DFT results

PbSi3 in P-4m2, tetragonal, on the lattice of SnSi3 by r²SCAN -> mean nearest-neighbour distance 2.429 Å, mean bond length between the Pb site and its 4 nearest neighbours 2.591 Å
Ba3Y4O9 in R-3, rhombohedral, on the lattice of Ba3In4O9 by r²SCAN -> mean nearest-neighbour distance 2.243 Å, mean bond length between the Y site and its 6 nearest neighbours 2.211 Å
Al3GaO4 in P1, triclinic, +2.4% uniaxial strain along [001], other dimensions held by r²SCAN -> mean nearest-neighbour distance 1.816 Å, shortest Ga–X distance (X in the first shell) 1.950 Å, distance from Ga to its farthest first-shell neighbor 1.958 Å
NaAgYInI6 in R3, rhombohedral, +2% biaxial strain in the (0001) plane, other dimensions held by HSE -> mean nearest-neighbour distance 3.124 Å, shortest I–X distance (X in the first shell) 3.052 Å, distance from I to its farthest first-shell neighbor 3.596 Å
TiAgAl6 in P4/mmm, on the lattice of TiCuAl6 by r²SCAN -> mean nearest-neighbour distance 2.758 Å, mean bond length between the Ag site and its 12 nearest neighbours 2.790 Å
La5YAu4Cd2 in I4mm, tetragonal, on the lattice of La5YAu4Zn2 by r²SCAN -> mean nearest-neighbour distance 3.168 Å, mean bond length between the Cd site and its 14 nearest neighbours 3.480 Å
Zr8LiPdAg2 in I4/mmm, +3% shear strain between [100] and [001] by r²SCAN -> mean nearest-neighbour distance 2.928 Å, shortest Zr–X distance (X in the first shell) 2.881 Å, distance from Zr to its farthest first-shell neighbor 3.256 Å
anti-CdI2-type Ta2C, +2.4% shear strain between [11-20] and [1-100] by r²SCAN -> mean nearest-neighbour distance 2.174 Å, shortest C–X distance (X in the first shell) 2.174 Å, distance from C to its farthest first-shell neighbor 2.205 Å